Simulation summary

Within HSE06-D3(BJ)//r2SCAN+rVV10 with a CCSD(T) cluster correction, the etch step (*Ge)GeH3 + HF(g) + H2O(g) → *GeH + GeH3F(g) + H2O(g) (HF breaking the last Ge-Ge back bond, with H2O as the proton's relay) on hydrogen-terminated germanium (111) with one Ge-H bond per top-layer atom (periodic slab with a lateral area of 1.25 nm²) (remark: r2SCAN+rVV10 missed its lab check on barriers) is found to have an activation barrier (from the adsorbed state) of 1.90 eV, a transition-state energy (relative to the separated reactants) of 1.29 eV and a reverse barrier (from the adsorbed products) of 1.59 eV.